We ran PBE0-D3(BJ) on r²SCAN+rVV10 geometries on the reaction Si-CH3 + NH3 → Si-NH2 + CH4 of one molecule with one Si-CH3 bond in hydrogenated amorphous silicon carbide (SiC:H) with 42% H (modelled as Si40C44H60) (at one 1.89 Å bond picked as typical, with the attacked Si bonded to 4 C, and the leaving C to 3 H and 1 Si at angles of 111°, 111° and 112° to the bond) (remark: the glass is a bond-switching model) and found that its calculated supercell bandgap at the Γ point prior to insertion of the molecule is 4.67 eV, its calculated reactant-state energy gap of the cell at the Gamma point (molecule alongside) is 4.66 eV, its calculated band gap E_g at Γ for the transition structure is 3.74 eV and its calculated supercell band gap at Γ in the product state is 4.68 eV. When the reaction Si-O + HF → Si-F + H-O of one molecule with one Si-O bond in a-Zn2SiO4 (at one 1.6 Å bond picked for a low transition state, with the attacked Si bonded to 4 O, and the leaving O to 1 Si and 1 Zn at an angle of 109° to the bond) is calculated with PBE0-D3(BJ) on r²SCAN+rVV10 geometries (remark: a learned potential made the glass; the molecule is no longer intact at the start), the calculated reactant-state energy gap of the cell at the Gamma point (molecule alongside) is 4.93 eV. When the reaction Si-N + NH3 → Si-NH2 + H-N of one molecule with one Si-N bond in amorphous Si2N2O (at one 1.75 Å bond picked as typical, with the attacked Si bonded to 4 N, and the leaving N to 3 Si at angles of 90° and 151° to the bond) is calculated with r²SCAN+rVV10 (remark: a learned potential made the glass), the calculated supercell bandgap at the Γ point prior to insertion of the molecule is 3.21 eV, the calculated reactant-state energy gap of the cell at the Gamma point (molecule alongside) is 3.29 eV and the calculated supercell band gap at Γ in the product state is 3.31 eV. We ran r²SCAN+rVV10 on the reaction Si-O + HF → Si-F + H-O of one molecule with one Si-O bond in ordinary-density a-SiO2 constructed with a bond-switching algorithm (at one 1.61 Å bond picked as typical, with the attacked Si bonded to 4 O, and the leaving O to 2 Si at an angle of 141° to the bond) (remark: the glass is a bond-switching model) and found that its calculated supercell bandgap at the Γ point prior to insertion of the molecule is 6.28 eV, its calculated reactant-state energy gap of the cell at the Gamma point (molecule alongside) is 6.24 eV and its calculated supercell band gap at Γ in the product state is 6.10 eV. We ran r²SCAN+rVV10 on the reaction Si-O + H2O → Si-OH + H-O of one molecule with one Si-O bond in Si40O70 model of amorphous SiOₓ with x = 1.75 (at one 1.63 Å bond picked as typical, with the attacked Si bonded to 4 O, and the leaving O to 2 Si at an angle of 139° to the bond) (remark: the glass is a bond-switching model; the highest of 2 saddles; a higher saddle may lie on the way) and found that its calculated band gap E_g at Γ for the transition structure is 4.83 eV. When the reaction Si-O + H2O → Si-OH + H-O of one molecule with one Si-O bond in fluorinated silicate glass (SiOF) containing 7 at.% F (Si36F8O68 cell) (at one 1.62 Å bond picked as typical, with the attacked Si bonded to 4 O, and the leaving O to 2 Si at an angle of 150° to the bond) is calculated with PBE0-D3(BJ) on r²SCAN+rVV10 geometries (remark: the glass is a bond-switching model), the calculated supercell bandgap at the Γ point prior to insertion of the molecule is 8.47 eV, the calculated reactant-state energy gap of the cell at the Gamma point (molecule alongside) is 7.64 eV, the calculated band gap E_g at Γ for the transition structure is 8.03 eV and the calculated supercell band gap at Γ in the product state is 8.10 eV. We ran PBE0-D3(BJ) on r²SCAN+rVV10 geometries on the reaction Si-O + HCl → Si-Cl + H-O of one molecule with one Si-O bond in phosphosilicate glass (P/Si molar ratio 0.125, simulated as Si32P4O74) (at one 1.61 Å bond picked as typical, with the attacked Si bonded to 4 O, and the leaving O to 2 Si at an angle of 158° to the bond) (remark: the glass is a bond-switching model) and found that its calculated supercell bandgap at the Γ point prior to insertion of the molecule is 7.79 eV, its calculated reactant-state energy gap of the cell at the Gamma point (molecule alongside) is 7.88 eV, its calculated band gap E_g at Γ for the transition structure is 7.21 eV and its calculated supercell band gap at Γ in the product state is 7.91 eV. We ran PBE0-D3(BJ) on r²SCAN+rVV10 geometries on the reaction Si-N + H2S → Si-SH + H-N of one molecule with one Si-N bond in Si36N22C28H54 model of a-SiCN:H at 39 at% H (at one 1.73 Å bond picked as typical, with the attacked Si bonded to 2 N and 2 C, and the leaving N to 1 H and 2 Si at angles of 121° and 123° to the bond) (remark: the glass is a bond-switching model) and found that its calculated supercell bandgap at the Γ point prior to insertion of the molecule is 5.67 eV and its calculated reactant-state energy gap of the cell at the Gamma point (molecule alongside) is 5.69 eV. When the reaction Mg-O + H2O → Mg-OH + H-O of one molecule with one Mg-O bond in a-MgSiO3 (at one 1.91 Å bond picked for a low transition state, with the attacked Mg bonded to 5 O, and the leaving O to 1 Si and 2 Mg at angles of 88° and 170° to the bond) is calculated with PBE0-D3(BJ) on r²SCAN+rVV10 geometries (remark: a learned potential made the glass), the calculated supercell bandgap at the Γ point prior to insertion of the molecule is 6.18 eV and the calculated reactant-state energy gap of the cell at the Gamma point (molecule alongside) is 6.38 eV. We ran PBE0-D3(BJ) on r²SCAN+rVV10 geometries on the reaction Si-CH3 + HCl → Si-Cl + CH4 of one molecule with one Si-CH3 bond in low-k organosilicate glass (SiCOH) with a 1:1 CH3:Si ratio (Si22C22O33H66 supercell) (at one 1.84 Å bond picked for a low transition state, with the attacked Si bonded to 3 O and 1 C, and the leaving C to 3 H and 1 Si at angles of 111°, 111° and 112° to the bond) (remark: the glass is a bond-switching model) and found that its calculated supercell bandgap at the Γ point prior to insertion of the molecule is 7.60 eV, its calculated reactant-state energy gap of the cell at the Gamma point (molecule alongside) is 7.74 eV, its calculated band gap E_g at Γ for the transition structure is 6.76 eV and its calculated supercell band gap at Γ in the product state is 7.66 eV. When the reaction Si-O + HCl → Si-Cl + H-O of one molecule with one Si-O bond in organosilicate glass (SiCOH) with one methyl group to three Si (modelled as Si30C10O55H30) (at one 1.62 Å bond picked for a low transition state, with the attacked Si bonded to 4 O, and the leaving O to 2 Si at an angle of 122° to the bond) is calculated with PBE0-D3(BJ) on r²SCAN+rVV10 geometries (remark: the glass is a bond-switching model), the calculated supercell bandgap at the Γ point prior to insertion of the molecule is 8.08 eV, the calculated reactant-state energy gap of the cell at the Gamma point (molecule alongside) is 8.08 eV, the calculated band gap E_g at Γ for the transition structure is 7.32 eV and the calculated supercell band gap at Γ in the product state is 7.98 eV. When the reaction In-O + H2O → In-OH + H-O of one molecule with one In-O bond in a-InGaZnO4 (at one 2.27 Å bond picked as typical, with the attacked In bonded to 6 O, and the leaving O to 2 Ga, 1 Zn and 1 In at angles of 95°, 96° and 96° to the bond) is calculated with PBE0-D3(BJ) on r²SCAN+rVV10 geometries (remark: a learned potential made the glass; the attacked bond doesn't fully break), the calculated supercell band gap at Γ in the product state is 3.40 eV.